Calculated properties

r²SCAN+rVV10 run on rhombohedral NiPtTe3 (R-3m, rhombohedral) finished: imaginary part of the interband dielectric function at 3 eV = 11, imaginary part of the interband dielectric function at 5 eV = 7.3
r²SCAN+rVV10 run on monoclinic K2Pu2VS6 (C2/m, monoclinic) finished: density of states at the Fermi energy = 0.29 per eV per atom